## ordered Ga0.4Al0.6P0.2Sb0.8 in R3m
DFT-PBEsol results
ΔH_f: -0.16 eV atom⁻¹

## intermetallic TaVRu2 in P4/mmm
DFT-HSE06 results
ΔH_f: -0.36 eV atom⁻¹